We ran r²SCAN with spin–orbit coupling on AsSeI (P21/c) and found that its intrinsic conductivity normalised by the scattering time τ along the axis of highest σ at 900 K is 0.0012 ×10¹⁸ per Ω m s, its second-largest eigenvalue of the σ/τ tensor at zero doping and 900 K is 0.00068 ×10¹⁸ per Ω m s and its undoped electrical conductivity over relaxation time along the third principal axis at 900 K is 0.00028 ×10¹⁸ per Ω m s.

We ran HSE06 with spin–orbit coupling on Ca4BiAsO (I4mm) and found that its intrinsic conductivity normalised by the relaxation time τ at 600 K is 9.7e-06 ×10¹⁸ per Ω m s and its intrinsic conductivity normalised by the relaxation time τ at 900 K is 0.0012 ×10¹⁸ per Ω m s.

We ran HSE06 with spin–orbit coupling on β-indium monoselenide (P63/mmc) and found that its intrinsic conductivity normalised by the relaxation time τ at 600 K is 3.3e-05 ×10¹⁸ per Ω m s and its intrinsic conductivity normalised by the relaxation time τ at 900 K is 0.0027 ×10¹⁸ per Ω m s.

When NbP2 (niobium diphosphide) (C2/m) is calculated with HSE06 with spin–orbit coupling, the undoped electrical conductivity over relaxation time along the third principal axis at 300 K is 6.5 ×10¹⁸ per Ω m s, the undoped electrical conductivity over relaxation time along the third principal axis at 600 K is 8.2 ×10¹⁸ per Ω m s and the undoped electrical conductivity over relaxation time along the third principal axis at 900 K is 11 ×10¹⁸ per Ω m s.

When Al6C3N2 (R-3m) is calculated with HSE06 with spin–orbit coupling, the undoped electrical conductivity over relaxation time along the a axis at 300 K is 0.0064 ×10¹⁸ per Ω m s, the undoped electrical conductivity over relaxation time along the a axis at 600 K is 0.61 ×10¹⁸ per Ω m s, the undoped electrical conductivity over relaxation time along the a axis at 900 K is 3.2 ×10¹⁸ per Ω m s, the c-axis electrical conductivity per relaxation time σ/τ of the undoped material at 300 K is 1.5e-05 ×10¹⁸ per Ω m s, the c-axis electrical conductivity per relaxation time σ/τ of the undoped material at 600 K is 0.0013 ×10¹⁸ per Ω m s and the c-axis electrical conductivity per relaxation time σ/τ of the undoped material at 900 K is 0.0064 ×10¹⁸ per Ω m s.

When Rb2PtC2 (P-3m1) is calculated with HSE06 with spin–orbit coupling, the undoped electrical conductivity over relaxation time along the a axis at 900 K is 0.00071 ×10¹⁸ per Ω m s and the c-axis electrical conductivity per relaxation time σ/τ of the undoped material at 900 K is 0.0092 ×10¹⁸ per Ω m s.

When ScSnSe3 (Cmc21) is calculated with HSE06 with spin–orbit coupling, the intrinsic conductivity normalised by the relaxation time τ at 300 K is 140 ×10¹⁸ per Ω m s, the intrinsic conductivity normalised by the relaxation time τ at 600 K is 140 ×10¹⁸ per Ω m s and the intrinsic conductivity normalised by the relaxation time τ at 900 K is 140 ×10¹⁸ per Ω m s.

When NdPdAs (P63/mmc) is calculated with HSE06, the undoped electrical conductivity over relaxation time along the a axis at 300 K is 91 ×10¹⁸ per Ω m s, the undoped electrical conductivity over relaxation time along the a axis at 600 K is 96 ×10¹⁸ per Ω m s, the undoped electrical conductivity over relaxation time along the a axis at 900 K is 110 ×10¹⁸ per Ω m s, the c-axis electrical conductivity per relaxation time σ/τ of the undoped material at 300 K is 30 ×10¹⁸ per Ω m s, the c-axis electrical conductivity per relaxation time σ/τ of the undoped material at 600 K is 35 ×10¹⁸ per Ω m s and the c-axis electrical conductivity per relaxation time σ/τ of the undoped material at 900 K is 40 ×10¹⁸ per Ω m s.

When CdSb2 (I4122) is calculated with HSE06 with spin–orbit coupling, the undoped electrical conductivity over relaxation time along the a axis at 300 K is 0.00078 ×10¹⁸ per Ω m s, the undoped electrical conductivity over relaxation time along the a axis at 600 K is 0.095 ×10¹⁸ per Ω m s, the undoped electrical conductivity over relaxation time along the a axis at 900 K is 0.68 ×10¹⁸ per Ω m s, the c-axis electrical conductivity per relaxation time σ/τ of the undoped material at 300 K is 0.0017 ×10¹⁸ per Ω m s, the c-axis electrical conductivity per relaxation time σ/τ of the undoped material at 600 K is 0.19 ×10¹⁸ per Ω m s and the c-axis electrical conductivity per relaxation time σ/τ of the undoped material at 900 K is 1.4 ×10¹⁸ per Ω m s.

We ran r²SCAN with spin–orbit coupling on K2AuP (Cmcm) (remark: The undoped crystal's own electrons and holes change the coefficient by 10 μV/K or more up to 10¹⁹ per cm³ at 900 K, and the second set's often at heavier doping and lower temperature too. Those values hang on the gap, and on giving electrons and holes the same relaxation time. r2SCAN usually makes a gap too narrow. HSE06 gives these bands a gap of 1.41 eV) and found that its intrinsic conductivity normalised by the relaxation time τ at 600 K is 0.00042 ×10¹⁸ per Ω m s and its intrinsic conductivity normalised by the relaxation time τ at 900 K is 0.022 ×10¹⁸ per Ω m s.

When BiAsSe3 (P21/m) is calculated with r²SCAN with spin–orbit coupling (remark: The undoped crystal's own electrons and holes change the coefficient by 10 μV/K or more up to 10¹⁹ per cm³ at 600 K and up to 10²⁰ at 900 K, and the second set's often at heavier doping and lower temperature too. Those values hang on the gap, and on giving electrons and holes the same relaxation time. r2SCAN usually makes a gap too narrow. HSE06 gives these bands a gap of 0.67 eV), the intrinsic conductivity normalised by the relaxation time τ at 300 K is 0.00043 ×10¹⁸ per Ω m s, the intrinsic conductivity normalised by the relaxation time τ at 600 K is 0.083 ×10¹⁸ per Ω m s and the intrinsic conductivity normalised by the relaxation time τ at 900 K is 0.62 ×10¹⁸ per Ω m s.

We ran r²SCAN with spin–orbit coupling on Zr2Ru3Sb2 (R3m) (remark: The undoped crystal's own electrons and holes change the coefficient by 10 μV/K or more up to 10¹⁸ per cm³ at 600 K and up to 10¹⁹ at 900 K, and the second set's often at heavier doping and lower temperature too. Those values hang on the gap, and on giving electrons and holes the same relaxation time. HSE06 gives these bands a gap of 1.15 eV) and found that its undoped electrical conductivity over relaxation time along the a axis at 600 K is 0.020 ×10¹⁸ per Ω m s, its undoped electrical conductivity over relaxation time along the a axis at 900 K is 0.38 ×10¹⁸ per Ω m s, its c-axis electrical conductivity per relaxation time σ/τ of the undoped material at 600 K is 0.016 ×10¹⁸ per Ω m s and its c-axis electrical conductivity per relaxation time σ/τ of the undoped material at 900 K is 0.29 ×10¹⁸ per Ω m s.